First-principles data

With r2SCAN+rVV10 shifted to the HSE06 gap, we obtain for Tl$_{2}$O [R-3m, rhombohedral] a calculated absorption onset relative to the band gap of 0.13 eV, an E$_{onset}$ (direct absorption, α = 10/μm) of 1.18 eV, a direct contribution to the absorption coefficient at 589 nm of 28 per μm and a photovoltaic efficiency limit of a 0.5 μm film from direct optical transitions of 28.3 %.
With r2SCAN+rVV10, we obtain for TmKCl$_{4}$ [C2/c, monoclinic] a mean atomic volume of 32 Å^3/atom.
Calculations on Au$_{2}$NiCa$_{8}$ [C2/m, monoclinic] with r2SCAN meta-GGA yield a plasma energy of 2.70 eV, a √⟨v_F²⟩ of 3.46 ×10⁵ m/s, a ρ$_{0λ}$ product of 25.7 ×10⁻¹⁶ Ω m², a ħω_p,min of 2.30 eV, a plasma frequency along the direction where it is highest of 3.13 eV and a product of resistivity and electron mean free path along the most favourable axis of 21.2 ×10⁻¹⁶ Ω m².
With HSE06 hybrid DFT, we obtain for Cu$_{5}$F$_{8}$ [C2/m, monoclinic] a calculated bandgap of 0.0 eV.